DFT results

HSE06 gives a near-interface oxygen vacancy at SiO2/4H-SiC(11-20) (within a-SiO2, 1.7 Å beyond interface 2, first shell of 2 Si) (remark: one site in one model; a metastable level; the defect moves or rebonds away from this site; this method missed its lab check) a vertical (+2 → +1) level relative to the valence band maximum of 4H-SiC of 1.90 eV, a relaxation energy after the vertical transition from charge +2 to +1 of 0.76 eV, a vertical (+1 → +2) level relative to the valence band maximum of 4H-SiC of 0.31 eV, a relaxation energy after the vertical transition from charge +1 to +2 of 0.83 eV and a total mass-weighted displacement, +2/+1 of 2.0 amu^½ Å.